DFT results

NiSiSe, (100) film, about 8 Å thick
functional: PBEsol
CBM depth below vacuum: 4.7 eV